Calculated properties

We ran DFT-r2SCAN on PbCd3Te4 [Pm-3m, No. 221] and found that its bulk modulus B is 50 GPa.
We ran DFT-HSE06 on Ta4W5 [P-3m1] and found that its bulk modulus B is 266 GPa.
We ran DFT-r2SCAN on Rb2SrF2I2 [I4/mmm] and found that its bulk modulus B is 20 GPa.
We ran PET-OMat-S (machine-learned potential) on AlHf5C2 [P-6m2, No. 187] and found that its bulk modulus B is 126 GPa.
When Sr2LuInTe4 [P2/m] is calculated with DFT-r2SCAN, the bulk modulus B is 36 GPa.
We ran DFT-PBEsol on AuPd7 [Fm-3m, No. 225] and found that its bulk modulus B is 199 GPa.
We ran DFT-PBEsol on CuAg2FrTe2 [C2/m, No. 12] and found that its bulk modulus B is 13 GPa.
When TaTl2NaSe4 [I-42m, No. 121] is calculated with PET-OMat-S (machine-learned potential), the bulk modulus B is 20 GPa.
When Bi2GeN [P63/mmc, No. 194] is calculated with MACE-MPA-0 (machine-learned potential), the bulk modulus B is 79 GPa.
We ran PET-OMat-S (machine-learned potential) on GaPt2Cr [P4/mmm, No. 123] and found that its bulk modulus B is 166 GPa.
When Al4GaN2As3 [I-4m2, No. 119] (using the InAl4N2As3 cell parameters) is calculated with PET-MAD-S 1.6 (machine-learned potential), the bulk modulus B is 78 GPa.
We ran SevenNet-0 (machine-learned potential) on PdIrLaSb2 [P4/nmm, No. 129] and found that its bulk modulus B is 116 GPa.